Compound; System; Method; Remark; Result
short-circuited Al/PbZr₀.₅Ti₀.₅O₃/Al heterostructure (tetragonal P4mm film, all layers (001)-oriented); 16 cation planes thick, ending in (Zr,Ti)O2 below and PbO above, ordered alloy, fcc Al strained to fit the film, abrupt single-domain model, at the bottom electrode; RPBE on r2SCAN+rVV10 geometries; "the same calculation in r2SCAN+rVV10 missed its lab check; an electrode reconstructed; carriers spilled into the film in r2SCAN+rVV10, so barriers and fields reflect a pinned band edge, not the interface; includes any change in the interface's bonding"; change in electron barrier height on polarisation reversal (pointing away from the electrode minus towards it) -0.70 eV
ferroelectric orthorhombic (Pca2_1) Hf₀.₅Zr₀.₅O₂(111) sandwiched between short-circuited Pt(111) electrodes; 6 cation planes thick, ordered alloy, fcc Pt strained to fit the film, abrupt single-domain model, polarization counted from cubic fluorite, with 1/2 O added for each outermost cation at its top interface, at the bottom electrode; LDA on r2SCAN+rVV10 geometries; "the same calculation in r2SCAN+rVV10 missed its lab check; an electrode reconstructed; includes any change in the interface's bonding"; change in electron barrier height on polarisation reversal (pointing away from the electrode minus towards it) 0.20 eV
shorted capacitor of polar (Pca21) Hf0.5Zr0.5O2 (001) on Ti-ended TiN(111) and under Mo(110); 8 cation planes thick, ordered alloy, rock-salt TiN and bcc Mo strained to fit the film, abrupt single-domain model, polarization counted from cubic fluorite, at the top electrode; TASK on r2SCAN+rVV10 geometries; "the same calculation in r2SCAN+rVV10 missed its lab check; includes any change in the interface's bonding"; change in electron barrier height on polarisation reversal (pointing away from the electrode minus towards it) -0.17 eV
MFM capacitor at V = 0 (film: Pca21 ZrO₂ (001), both electrodes: TiN (111) with Ti termination); 8 cation planes thick, rock-salt TiN strained to fit the film, abrupt single-domain model, polarization counted from cubic fluorite, with 1/2 O removed and 1/2 N added for each outermost cation at its top interface, at the top electrode; TASK on r2SCAN+rVV10 geometries; "the same calculation in r2SCAN+rVV10 missed its lab check; a band edge is near the Fermi level in r2SCAN+rVV10, so carriers may spill into the film; electrons in the film probably pin an interface's barrier; includes any change in the interface's bonding"; change in electron barrier height on polarisation reversal (pointing away from the electrode minus towards it) 1.09 eV
MFM capacitor at V = 0 (film: Pca21 ZrO₂ (001), both electrodes: MoN (0001) with Mo termination); sharp-interface monodomain model, 8 cation planes, MoN (NiAs prototype) strained to the film's in-plane cell, cubic fluorite reference for P; RPBE on r2SCAN+rVV10 geometries; "the same calculation in r2SCAN+rVV10 missed its lab check; the electrode is strained by up to 7.6%; includes any change in the interface's bonding"; change in electron barrier height on polarisation reversal (pointing away from the electrode minus towards it) -0.89 eV
a shorted capacitor of polar (Pca21) Hf0.5Zr0.5O2 (001) between Re(0001) electrodes; 8 cation planes thick, ordered alloy, hcp Re strained to fit the film, abrupt single-domain model, polarization counted from cubic fluorite; RPBE on r2SCAN+rVV10 geometries; "the same calculation in r2SCAN+rVV10 missed its lab check; the electrode is strained by up to 5.5%; includes any change in the interface's bonding"; change in electron barrier height on polarisation reversal (pointing away from the electrode minus towards it) -0.88 eV
shorted metal-ferroelectric-metal structure of Pca2_1 Hf₀.₅Zr₀.₅O₂(001) with Mo(110) as top and bottom electrodes; 8 cation planes thick, ordered alloy, bcc Mo strained to fit the film, abrupt single-domain model, polarization counted from cubic fluorite, with 1 O removed for each outermost cation at its top interface, at the top electrode; r2SCAN+rVV10; "this method missed its lab check; includes any change in the interface's bonding"; "change in electron barrier height on polarisation reversal (pointing away from the electrode minus towards it) 0.87 eV; effective screening length of the metal–ferroelectric interface 0.079 angstrom"
MFM capacitor at V = 0 (film: Pca21 Hf₀.₅Zr₀.₅O₂ (001), both electrodes: TiN (111) with Ti termination); 8 cation planes thick, ordered alloy, rock-salt TiN strained to fit the film, abrupt single-domain model, polarization counted from cubic fluorite, with Y in place of all the outermost cations and 1/2 O removed for each outermost cation at its top interface, at the bottom electrode; PBEsol with a finer k-mesh on r2SCAN+rVV10 geometries; "the same calculation in r2SCAN+rVV10 missed its lab check; includes any change in the interface's bonding"; change in electron barrier height on polarisation reversal (pointing away from the electrode minus towards it) 0.39 eV